We ran r2SCAN with HSE06 band edges on an yttrium interstitial (Y_i) in orthorhombic yttrium tungstate (remark: further charges may be stable) and found that its transition level ε(2+/0) measured from the VBM is 4.83 eV and its transition level ε(2+/0) measured down from the CBM is 1.33 eV.